Task: estimate the rev-vdW-DF2 result for the reaction Mo(CH2CHCH2)Cp(CO)2* → MoCp(CO)2* + CH2CHCH2* on Mo(321) (remark: this method missed its lab check; the barrier may be far too high, as the path may not begin at the reactant's lowest pose; no saddle was found on the path).
Answer: E_max(proposed path) − E(adsorbed reactant) 1.00 eV and barrier along the proposed path, relative to the gas-phase reactant -4.69 eV